Crystal; Space group; System; Theory; Remark; Result
cubic perovskite BaFeO3; -; ε_[001] = +1.2%, uniaxial; DFT (PBEsol); -; "electronic density of states near the Fermi level (within about 0.2 eV) 0.224 states/eV per atom; spin polarization near the Fermi level -17.38 %; largest atomic spin magnetic moment 2.719 μ_B; E_strained − E_unstrained 1.037 meV per atom; longitudinal stress in uniaxial tension (+) or compression (−) 2.276 GPa"
Ta2ZrS2Se4; P3m1; -; MS0; -; electronic density of states near the Fermi level (within about 0.2 eV) 0.583 states/eV per atom
Ga3Al2N4Sb; Cm; +3% biaxial strain in the (001) plane; r2SCAN meta-GGA; -; electronic density of states near the Fermi level (within about 0.2 eV) 0.168 states/eV per atom
YCuSi; P4/nmm; at 6 GPa; r2SCAN meta-GGA; -; electronic density of states near the Fermi level (within about 0.2 eV) 0.332 states/eV per atom
TaMoAuAl5; Pmm2; +0.5% biaxial strain in the (100) plane; HSE06 hybrid DFT; -; "electronic density of states near the Fermi level (within about 0.2 eV) 0.227 states/eV per atom; E_strained − E_unstrained 0.537 meV per atom; mean in-plane stress (negative in compression) 1.038 GPa"
tetragonal CaLaSe2 (calcium lanthanum selenide); P4/mmm; biaxial ε_∥ = +1.5%, (001) plane; HSE06 hybrid DFT; -; "electronic density of states near the Fermi level (within about 0.2 eV) 0.264 states/eV per atom; average electron speed at the Fermi level 8.639 10⁵ m/s; E_strained − E_unstrained 6.122 meV per atom; mean in-plane stress (negative in compression) 2.301 GPa"
tetragonal SrCoCuGe2 (strontium cobalt copper germanide); I-4m2; at the lattice parameters of SrPdCuGe2; r2SCAN meta-GGA; -; "electronic density of states near the Fermi level (within about 0.2 eV) 0.382 states/eV per atom; spin polarization near the Fermi level -11.33 %; largest atomic spin magnetic moment 1.709 μ_B"
HgLi2AcBi2; P-3m1; -; DFT (PBEsol); -; electronic density of states near the Fermi level (within about 0.2 eV) 0.396 states/eV per atom
monoclinic Hf2CoSi2 (hafnium cobalt silicide); C2/m; (001) in-plane biaxial strain of +3%, no out-of-plane cell relaxation; DFT-LDA; -; electronic density of states near the Fermi level (within about 0.2 eV) 0.698 states/eV per atom
orthorhombic WMo3VC5 (tungsten molybdenum vanadium carbide); Amm2; ε_[001] = -1%, uniaxial; r2SCAN meta-GGA; -; "electronic density of states near the Fermi level (within about 0.2 eV) 0.369 states/eV per atom; E_strained − E_unstrained 1.582 meV per atom; longitudinal stress in uniaxial tension (+) or compression (−) -4.944 GPa"
monoclinic Cr2TaZrC4 (chromium tantalum zirconium carbide); P2/m; -; PBEsol+SOC; not the ground state; "electronic density of states near the Fermi level (within about 0.2 eV) 0.596 states/eV per atom; largest atomic spin magnetic moment 1.968 μ_B; magnitude of the largest atomic orbital magnetic moment 0.006 μ_B"
orthorhombic PdRu5Ge3 (palladium ruthenium germanide); Amm2; at the lattice parameters of PdPt5Ge3; r2SCAN meta-GGA; -; "electronic density of states near the Fermi level (within about 0.2 eV) 0.987 states/eV per atom; spin polarization near the Fermi level -4.16 %; largest atomic spin magnetic moment 1.148 μ_B"
monoclinic intermetallic Ag4CuIn3; P2/m; -; DFT (PBEsol); -; electronic density of states near the Fermi level (within about 0.2 eV) 0.264 states/eV per atom
tetragonal SrAuCuGe2 (strontium gold copper germanide); I-4m2; -; DFT (PBEsol); -; electronic density of states near the Fermi level (within about 0.2 eV) 0.314 states/eV per atom
orthorhombic intermetallic Ta2Nb3Au; Cmmm; -; OFR2; -; electronic density of states near the Fermi level (within about 0.2 eV) 0.954 states/eV per atom
trigonal TiAgB (titanium silver boride); P-3m1; -; DFT-LDA; -; electronic density of states near the Fermi level (within about 0.2 eV) 0.548 states/eV per atom
tetragonal La2Ni4InSi3 (lanthanum nickel indium silicide); P-4m2; ε_[100] = -1.5%, uniaxial; r2SCAN meta-GGA; -; "electronic density of states near the Fermi level (within about 0.2 eV) 0.656 states/eV per atom; E_strained − E_unstrained 1.721 meV per atom; longitudinal stress in uniaxial tension (+) or compression (−) -1.953 GPa"
MnPd2Ag; P4/mmm; at 16 GPa; PBEsol+SOC; -; "electronic density of states near the Fermi level (within about 0.2 eV) 0.311 states/eV per atom; largest atomic spin magnetic moment 3.792 μ_B; magnitude of the largest atomic orbital magnetic moment 0.010 μ_B"
tetragonal intermetallic V8Ta; I4/mmm; -; DFT (PBEsol); -; electronic density of states near the Fermi level (within about 0.2 eV) 1.629 states/eV per atom
orthorhombic CrMnAs2 (chromium manganese arsenide); Pmn2_1; biaxial ε_∥ = +0.5%, (100) plane; DFT (PBEsol); -; "electronic density of states near the Fermi level (within about 0.2 eV) 0.493 states/eV per atom; spin polarization near the Fermi level -31.46 %; largest atomic spin magnetic moment 2.106 μ_B; E_strained − E_unstrained 0.555 meV per atom; mean in-plane stress (negative in compression) 1.394 GPa"
CoCu5Pd3; Imm2; at 5 GPa; DFT (PBEsol); -; "electronic density of states near the Fermi level (within about 0.2 eV) 0.941 states/eV per atom; spin polarization near the Fermi level -65.37 %; largest atomic spin magnetic moment 1.724 μ_B"
tetragonal SbPS; P4/nmm; -; rev-vdW-DF2; -; electronic density of states near the Fermi level (within about 0.2 eV) 0.267 states/eV per atom
trigonal TiCo2Si6 (titanium cobalt silicide); P-3m1; -; BLYP; -; electronic density of states near the Fermi level (within about 0.2 eV) 0.369 states/eV per atom
tetragonal intermetallic Cr3Re4; I4/mmm; +2.25% shear deformation between [100] and [001]; MGGAC; -; electronic density of states near the Fermi level (within about 0.2 eV) 0.911 states/eV per atom